Co₂InSnO₆ (cobalt indium tin oxide) in R3
functional: r2SCAN+U
elastic constant C15: -0.3 GPa

intermetallic Y₃Co₇Al₂ in R3̄m
functional: DFT (r2SCAN)
volume: 15.2 A^3/atom

Y₈BSe₄S₃ in R3̄m
functional: DFT (r2SCAN)
B-site Vzz: -0.05 ×10²¹ V/m²
B quadrupolar asymmetry parameter ηQ: 0.00
magnitude of CQ(B): 0.051 MHz
highest pure quadrupole resonance frequency of boron: 0.025 MHz
S-site Vzz: 0.69 ×10²¹ V/m²
S quadrupolar asymmetry parameter ηQ: 0.20

Pt₂Ge (platinum germanide) in I4/mmm
functional: DFT (r2SCAN)
DOS at EF with SOC: 0.26 per eV per atom

double perovskite Cs₂NaLuCl₆
functional: DFT (r2SCAN)
Eg (r2SCAN, no SOC): 5.97 eV

Ag2BiSbTe4 in I-4m2
functional: r2SCAN+rVV10
reflectance dip wavelength: 570 nm
reflectance at the local minimum of the reflection spectrum: 64 %

intermetallic Mg₂CoGa in P6₃/mmc
functional: DFT (r2SCAN)
worst-axis ρ0λ: 38.1 ×10⁻¹⁶ Ω m²

intermetallic CaCu₅Al₂ in Immm
functional: DFT (r2SCAN)
worst-axis ρ0λ: 14.0 ×10⁻¹⁶ Ω m²